{"compound": "hydrogenated amorphous silicon carbide (SiC:H) with 42% H (modelled as Si40C44H60)", "system": "reaction Si-C + H2S → Si-SH + H-C of one molecule with one Si-C bond, at one 1.88 Å bond picked as typical, with the attacked Si bonded to 4 C, and the leaving C to 2 H and 2 Si at angles of 107°, 108° and 111° to the bond, in the product", "method": "r2SCAN+rVV10", "remark": "the glass is a bond-switching model", "r(Si_attacked–C_leaving) [Å]": 3.39, "Si(attacked)–S(molecule) distance [Å]": 2.14, "distance between the S of the molecule and the transferred H [Å]": 2.74, "C(leaving)–H(transferred) distance [Å]": 1.08}